First-principles data

HSE06 hybrid DFT predicts that a Zn atom (bonded to 3 O at 1.90 to 1.95 Å; 3.5 Å into the amorphous InGaZnO4 from the interface) in a stack of amorphous InGaZnO<sub>4</sub> capped with amorphous SiO<sub>2</sub> (remark: one small model of the interface) has a net charge on Zn from ground-state IAO population analysis of 1.51 e.